Within MACE-MPA-0 (machine-learned potential), Al2TaNbO8 (P2) is found to have a polycrystalline shear modulus in the Voigt-Reuss-Hill approximation of 85.87 GPa, an aggregate Young's modulus Y (VRH) of 224.3 GPa and a maximum phonon frequency at Γ (simulation cell) of 796.7 1/cm.